## hydroxyl-covered (-111) face of monoclinic-phase HfO2 with 2.3 singly coordinated and 2.3 bridging OH species per nm², reaction [C4H9S]* + MoO2Cl2 → Cl* + [C4H9S]MoO2Cl at a full inhibitor layer of butanethiol (bound by BuSH + OH* → C4H9S* + H2O; 3.8 per nm²), slab cell with a surface area of 1.31 nm²
ωB97M-V//r2SCAN+rVV10 results
remark: not checked against measurements; in the adsorbed product the ligand only bridges to the surface
reaction energy (from the separated reactants to the adsorbed products): -1.33 eV

## clean W(110) surface, reaction Mo(cht)(CO)3 → Mo(cht)(CO)2* + CO* (Mo(cht)(CO)3 = tricarbonyl(cycloheptatriene)molybdenum) at a full inhibitor layer of butanal (bound by butanal → C4H7O* + ½ H2; 4.0 per nm²), less one molecule per cell,, 1.48 nm² slab cell, gas phase at 10 Pa
transition-state theory on optB88-vdW//r2SCAN+rVV10 results
remark: not checked against measurements; a higher saddle may lie on the way; from a constrained structure, not a true saddle; the inhibitors move aside, over an unknown barrier; with estimated vibrations
Arrhenius activation energy of the reaction from the adsorbed state (250 °C): 0.66 eV
log10 of the rate constant of the reaction from the adsorbed state in s⁻¹ (250 °C): 7.1
log10 of the forward rate per site in s⁻¹, ignoring the reverse reaction (250 °C): 4.1

## bare cubic TaN(100), distorted, reaction Ta(NMe2)5 → Ta(NMe2)4* + NMe2* (Ta(NMe2)5 = pentakis(dimethylamido)tantalum) at a full inhibitor layer of bis(dimethylamino)dimethylsilane (bound by SiMe2(NMe2)2 → SiC4H12N* + C2H6N*; 1.3 per nm²), 1.54 nm² slab cell, gas phase at 10 Pa
transition-state theory on optB88-vdW//r2SCAN+rVV10 results
remark: not checked against measurements; a product has no bond to the surface, and might desorb; from a constrained structure, not a true saddle; its electronic state is in doubt; the ideal slab's distortion is peculiar to this cell; the product can fall back, so it assumes a further step that takes 1 s; with estimated vibrations
log10 of the net rate per site in s⁻¹, ignoring competing reactions (150 °C): -13.7
log10 of the net rate per site in s⁻¹, ignoring competing reactions (250 °C): -14.4
log10 of the net rate per site in s⁻¹, ignoring competing reactions (350 °C): -14.9

## clean Ru(0001) surface, tricarbonyl(trimethylenemethane)ruthenium adsorbed on a full inhibitor layer of diethyl sulfide (bound by Et2S → C2H5S* + C2H5*; 2.5 per nm²), slab cell with a surface area of 1.57 nm²
optB88-vdW//r2SCAN+rVV10 results
remark: not checked against measurements
molecular adsorption energy (negative if bound): -0.83 eV